When V3Al (P4/mmm) is calculated with r2SCAN meta-GGA, the Re ε_r at 633 nm wavelength is 5.2 and the imaginary permittivity ε″ at 633 nm is 27. We ran r²SCAN+rVV10 on Ag3SbSe4 (I-42m) and found that its Re ε_r at 633 nm wavelength is 6.7 and its imaginary permittivity ε″ at 633 nm is 2.8. When Mg3Pd7P4 (C2/m) is calculated with r2SCAN meta-GGA, the Re ε_r at 633 nm wavelength is -1.2 and the imaginary permittivity ε″ at 633 nm is 11. We ran r2SCAN meta-GGA on Ti2V2Mo3 (R-3m) and found that its Re ε_r at 633 nm wavelength is 0.38 and its imaginary permittivity ε″ at 633 nm is 25. We ran r2SCAN meta-GGA on MoRh3Ga2 (P4/mmm) and found that its Re ε_r at 633 nm wavelength is -1.3 and its imaginary permittivity ε″ at 633 nm is 27. We ran r2SCAN meta-GGA on SrPt2AlSi (P4/nmm) and found that its Re ε_r at 633 nm wavelength is -9.7 and its imaginary permittivity ε″ at 633 nm is 8.8. When MgNbRh2 (I4/mmm) is calculated with r2SCAN meta-GGA, the Re ε_r at 633 nm wavelength is 5.5 and the imaginary permittivity ε″ at 633 nm is 24. When YAuSi (Immm) is calculated with r2SCAN meta-GGA, the Re ε_r at 633 nm wavelength is -4.9 and the imaginary permittivity ε″ at 633 nm is 21.